First-principles data

[ωB97M-V//ωB97X-D3(BJ)] the gas-phase dissociation TiOI2⁻ → TiOI⁻ + I (remark: not checked against measurements; unsure, as CCSD(T) disagrees): ΔE_diss(0 K) = 4.21 eV
[ωB97M-V//ωB97X-D3(BJ)] unimolecular decomposition SnBr2I⁻ → Br⁻ + SnBrI in vacuum (remark: not checked against measurements): ΔE_diss(0 K) = 2.21 eV
[ωB97M-V//ωB97X-D3(BJ)] the gas-phase dissociation GeCl(OMe)⁻ → Ge(OMe) + Cl⁻ (remark: not checked against measurements): ΔE_diss(0 K) = 1.50 eV
[ωB97M-V//ωB97X-D3(BJ)] gas-phase dissociation SnMeEt⁻ → SnMe⁻ + C2H5 (remark: not checked against measurements): ΔE_diss(0 K) = 2.08 eV
[ωB97M-V//ωB97X-D3(BJ)] gas-phase dissociation CoCp(CNMe)⁺ → Co(CNMe) + Cp⁺, CNMe: methyl isocyanide (remark: not checked against measurements; spin-contaminated): ΔE_diss(0 K) = 6.10 eV
[ωB97M-V//ωB97X-D3(BJ)] gas-phase fragmentation of precursor ion C2F5COF⁺ to product ion C2F5⁺ and neutral FCO, parent molecule: pentafluoropropionyl fluoride (remark: not checked against measurements): ΔE_diss(0 K) = 0.86 eV
[ωB97M-V//ωB97X-D3(BJ)] the gas-phase dissociation InMe2(NC4H8)⁺ → InMe(NC4H8)⁺ + CH3, ligand: pyrrolidino (remark: not checked against measurements): ΔE_diss(0 K) = 2.07 eV
[ωB97M-V//ωB97X-D3(BJ)] gas-phase dissociation AsHEt⁺ → AsEt + H⁺ (remark: not checked against measurements): ΔE_diss(0 K) = 8.50 eV
[ωB97M-V//ωB97X-D3(BJ)] gas-phase dissociation Sb(SiMe3)⁺ (rearranged) → Sb⁺ + SiMe3 (remark: not checked against measurements; an atom's spin-orbit lowering may be too small): ΔE_diss(0 K) = 3.37 eV
[ωB97M-V//ωB97X-D3(BJ)] gas-phase dissociation SnH2(PH3)⁺ → SnH2⁺ (as loosely held pieces) + PH3 (remark: not checked against measurements): ΔE_diss(0 K) = 0.80 eV
[ωB97M-V//ωB97X-D3(BJ)] gas-phase dissociation In(OMe)3⁻ → In(OMe)2 + OCH3⁻ (remark: not checked against measurements): ΔE_diss(0 K) = 2.87 eV
[ωB97M-V//ωB97X-D3(BJ)] unimolecular decomposition WH4⁻ → H + WH3⁻ in vacuum (remark: not checked against measurements): ΔE_diss(0 K) = 3.03 eV